Ru₂CaSiP (I4mm, tetragonal) by r2SCAN -> theoretical bandgap 0.00 eV